{"formula": "amorphous HfO2 with 6.7×10¹⁴ OH/cm²", "case": "reaction O-H* + Mo(NMe2)4 → O-Mo(NMe2)3* + HNMe2 (Mo(NMe2)4 = tetrakis(dimethylamido)molybdenum), cell footprint 1.19 nm²", "xc": "r²SCAN+rVV10", "remark": "its electronic state is in doubt; one patch of a glass that a learned potential made", "Bader charge of the reacting O atom at the transition state [e]": -1.29, "Bader charge of the reacting H atom at the transition state [e]": 0.56, "Bader charge of the reacting Mo atom at the transition state [e]": 2.00, "Bader charge of the reacting N atom at the transition state [e]": -1.19}
{"formula": "clean (0001) facet of Ru", "case": "reaction Ru(tmm)(CO)3 → C7H5O3Ru* + H* (by C-H scission; Ru(tmm)(CO)3 = tricarbonyl(trimethylenemethane)ruthenium) at a full inhibitor layer of FC6H4NH2 (bound by FC6H4NH2 → C6H5NF* + ½ H2; 2.5 per nm²), cell footprint 1.57 nm²", "xc": "r²SCAN+rVV10", "length of the reacting C–H bond in the transition-state structure [Å]": 1.53, "length of the reacting H–Ru bond in the transition-state structure [Å]": 1.81, "length of the reacting C–Ru bond in the transition-state structure [Å]": 2.15}